{"formula": "ordered Mg0.8Zn0.2In", "sg": "P-1, triclinic", "xc": "r2SCAN meta-GGA", "mean atoms-in-molecules (AIM) basin volume for Mg [Å3]": 8.1, "mean atoms-in-molecules (AIM) basin volume for Zn [Å3]": 24.5, "mean atoms-in-molecules (AIM) basin volume for In [Å3]": 33.1}
{"formula": "NiIn2", "sg": "Fddd", "xc": "r2SCAN meta-GGA", "mean atoms-in-molecules (AIM) basin volume for Ni [Å3]": 14.5, "mean atoms-in-molecules (AIM) basin volume for In [Å3]": 20.1}
{"formula": "ordered VW0.5Mo0.5", "sg": "P4/mmm, tetragonal", "xc": "r2SCAN meta-GGA", "mean atoms-in-molecules (AIM) basin volume for V [Å3]": 10.4, "mean atoms-in-molecules (AIM) basin volume for W [Å3]": 19.2, "mean atoms-in-molecules (AIM) basin volume for Mo [Å3]": 17.4}
{"formula": "Bi3Sc6As2Te", "sg": "C2/m, monoclinic", "xc": "r2SCAN meta-GGA", "mean atoms-in-molecules (AIM) basin volume for Sc [Å3]": 12.2, "mean atoms-in-molecules (AIM) basin volume for Bi [Å3]": 39.2, "mean atoms-in-molecules (AIM) basin volume for As [Å3]": 33.1, "mean atoms-in-molecules (AIM) basin volume for Te [Å3]": 37.2}